Computed values

adsorbed CH3CCH on the Ru/Si-terminated (110) surface of CsCl-type RuSi was studied in optB88-vdW//rev-vdW-DF2 (remark: the same calculation in rev-vdW-DF2 missed its lab check), where its adsorption energy (negative if bound) equals -1.69 eV and its formation energy (against CH4(g) and H2(g)) equals 3.08 eV. Within optB88-vdW//rev-vdW-DF2, H2O on CH2CHCH2-precovered Mo(110) (2.7 CH2CHCH2/nm²) (cell cross-section 1.12 nm^2) (remark: the same calculation in rev-vdW-DF2 missed its lab check on clean surfaces) is found to have an adsorption energy (negative if bound) of -0.55 eV and a change in adsorption energy from the clean surface (positive if weaker) of 0.14 eV. Within r2SCAN+rVV10, atomic Cl adsorbed on Si(100)-(2×1), with one Cl on each dimer atom (0.85 adsorbates per nm²) (remark: not checked against measurements; a bond of the surface opens) is found to have an adsorption energy (negative if bound) of -1.60 eV and an adsorption energy (against half a free Cl2 molecule) of -0.29 eV. Ta(NtBu)(NEt2)3 adsorbed on a free monolayer of MoS2 (coverage 0.72 per nm², intact) was studied in RPBE-D3//r2SCAN+rVV10 (remark: not checked against measurements), where its adsorption energy (negative if bound) equals -1.13 eV. N2 on NH-precovered Rh(111) (7.9 NH/nm²) (cell cross-section 1.01 nm^2) was studied in r2SCAN+rVV10//rev-vdW-DF2 (remark: the same calculation in rev-vdW-DF2 missed its lab check on clean surfaces; the slab's lower magnetic state isn't used), where its adsorption energy (negative if bound) equals -0.40 eV and its change in adsorption energy from the clean surface (positive if weaker) equals 0.35 eV. θ-TaN(0001) with a full layer of NH in the next N sites and adsorbed AsH3 (intact molecule, surface coverage 1.12 nm^-2) was studied in vdW-DF2 (remark: not checked against measurements; an idealized termination), where its adsorption energy (negative if bound) equals -0.22 eV. CF3COOH adsorbed on bare Ir(111) (coverage 0.98 per nm², intact) was studied in vdW-DF2 (remark: the same calculation in r2SCAN+rVV10 missed its lab check), where its adsorption energy (negative if bound) equals -0.07 eV. Within HSE06-D3//r2SCAN+rVV10, SiCl4 adsorbed on hydroxylated β-Ga2O3(010) with 5.8 terminal OH and 5.8 bridging OH per nm² (intact molecule, surface coverage 0.73 nm^-2) (remark: not checked against measurements; at best metastable, as a reacted form is lower in r2SCAN+rVV10; a bond of the surface opens) is found to have an adsorption energy (negative if bound) of -1.32 eV. the Si-terminated MoSi2(10-11) slab (hexagonal bulk structure) with SiH2F2 adsorbed was studied in RPBE//rev-vdW-DF2 (remark: the same calculation in rev-vdW-DF2 missed its lab check), where its adsorption energy (negative if bound) equals 0.08 eV and its formation energy (against HF(g), SiH4(g) and H2(g)) equals -2.14 eV. Within RPA@PBEsol//r2SCAN+rVV10, acetylacetone (enol) adsorbed on Ru(0001), with a full layer of H in fcc hollows (coverage 0.99 per nm², intact) (remark: not checked against measurements) is found to have an adsorption energy (negative if bound) of -0.50 eV. AlI3 adsorbed on hydroxylated α-Al2O3(0001), with 15.3 bridging OH per nm² (coverage 0.73 per nm², intact) was studied in ωB97M-V//r2SCAN+rVV10 (remark: not checked against measurements; counts from the monomer, though the vapour can be largely dimers), where its adsorption energy (negative if bound) equals -3.14 eV. atomic O adsorbed on Ge(110), with one H on each top Ge atom (coverage 0.74 per nm²) was studied in RPBE-D3//r2SCAN+rVV10 (remark: not checked against measurements; at best metastable, as a reacted form is lower in r2SCAN+rVV10; a bond of the surface opens), where its adsorption energy (negative if bound) equals -4.59 eV and its adsorption energy (against half a free O2 molecule) equals -1.70 eV.